* tetragonal Sn2Si5C (space group I-4, #82), (001) biaxial strain, ε = +3.6%: HSE06 calculated band gap 0.30 eV
* Cu2STe (space group R3m): MS1 calculated band gap 0.00 eV
* trigonal Pt5NiRh4 (space group P3m1, #156): PBEsol calculated band gap 0.00 eV
* TaNbB4 (space group P6/mmm): HSE06 calculated band gap 0.00 eV
* Mn2Ni3 (space group I4/mmm): BEEF-vdW (remark: not the ground state) calculated band gap 0.00 eV
* trigonal Hg2PbTe3 (space group P-3m1, #164): optB88-vdW calculated band gap 0.00 eV
* Au2HgGeS3Se (space group Cm): PBEsol calculated band gap 0.16 eV
* cubic Cr5CuSe8 (space group F-43m, #216), +2.4% equibiaxial strain in (001), other strain components zero: HSE06 calculated band gap 0.00 eV